First-principles data

* bare Cu(111), ordered monolayer of the phosphonic acid C4H11O3P (R-PO(OH)2 → RPO3* + H2, R = butyl), 3.64 molecules per nm², 1 per cell: BEEF-vdW on rev-vdW-DF2 geometries (remark: not checked against measurements) grafting energy per molecule from the vapour onto the ungrafted surface (favourable when negative) -0.04 eV, work function of the bare surface 4.99 eV
* a-Si3N4 surface bearing 4.3 NH2 groups and 4.3 NH groups per nm², RuO4 adsorbed on a full inhibitor layer of acetic acid (bound by AcOH + NH2* → C2H3O2* + NH3; 4.3 per nm²), less one molecule per cell,, simulation cell cross-section 1.16 nm²: transition-state theory on optB88-vdW//r²SCAN+rVV10 (remark: not checked against measurements; one patch of a glass that a learned potential made; the slab has a lower form; with estimated vibrations) activation energy of non-dissociative desorption at 250 °C (Arrhenius) 0.64 eV, log10 of the first-order rate constant for molecular desorption in s⁻¹ at 150 °C 7.8, log10 of the first-order rate constant for molecular desorption in s⁻¹ at 250 °C 9.3, log10 of the first-order rate constant for molecular desorption in s⁻¹ at 350 °C 10.2
* wurtzite AlN co-doped with In (12.5% of cation sites) and Y (12.5% of cation sites), σ = 0, monodomain, single SQS configuration, Al36In6Y6N48: HSE06 (remark: not checked against measurements) stress-form piezoelectric constant (e33) 1.70 C/m², stress-form piezoelectric constant (e31) -0.69 C/m², stress-form piezoelectric constant (e15) -0.39 C/m², clamped-film piezoelectric coefficient e31,f -1.37 C/m²
* oxygen-vacancy–nitrogen complex near the interface of an amorphous SiO2 film on amorphous InGaZnO4, distance from interface 1 into the amorphous InGaZnO4: 1.3 Å: HISS (remark: one site in one model; the passivant doesn't stay bonded at the defect; includes a wider rearrangement of the stack; an unsure charge correction; the same calculation in HSE06 missed its lab check) thermodynamic charge-state transition energy (+4/+3) measured from the valence band top of amorphous InGaZnO4 1.87 eV
* amorphous WO3, OH coverage 4.1 nm⁻² (native WOx model), reaction O-H* + Ru(dmbd)(CO)3 → O-Ru(CO)3(dmbd·H)* (Ru(dmbd)(CO)3 = tricarbonyl(2,3-dimethylbutadiene)ruthenium), lateral cell area 1.46 nm², under 10 Pa of gas: transition-state theory on HSE06-D3(BJ)//r²SCAN+rVV10 (remark: r2SCAN+rVV10 missed its lab check on sticking probabilities; a lower path may exist; one patch of a glass that a learned potential made; the product can fall back, so it assumes a further step that takes 1 s) log10 of the net rate per site in s⁻¹ at 150 °C, for this reaction in the absence of competing ones -6.5, log10 of the net rate per site in s⁻¹ at 250 °C, for this reaction in the absence of competing ones -8.2, log10 of the net rate per site in s⁻¹ at 350 °C, for this reaction in the absence of competing ones -9.3, log10 of the net rate per site in s⁻¹ at 450 °C, for this reaction in the absence of competing ones -10.1
* monoclinic hafnium(IV) oxide, complex of a Zr-on-Hf substitution and a C-on-O substitution, charge state +3, 3-fold coordinated O site, C1 symmetry: PBEsol at r²SCAN's lattice average distance between the defect C atom and 2 neighboring O atoms 1.394 Å
* cubic diindium trioxide, Ni-on-In substitution, at the In site with 6 O neighbors (average distance 2.18 Å), spin moment 1 μB in the 0 charge state and 2 μB in the -1 charge state: HISS (remark: the host also self-traps holes; such values missed their lab check) vertical emission energy for radiative hole capture at charge state -1 0.47 eV, vertical valence-band-to-defect transition energy, initial charge 0 2.92 eV
* H_i near the a-ZrO2/a-SiO2 interface, z = 1.3 Å into a-SiO2 (z = 0 at interface 1), nearest bonded atoms 1 O at q = +1 and 1 Si at q = -1: HSE06 (remark: one site in one model; the H stays a proton, with its electrons on the stack's own atoms; this method missed its lab check) a_iso (29Si, atom with the most spin, q = 0) -1089.2 MHz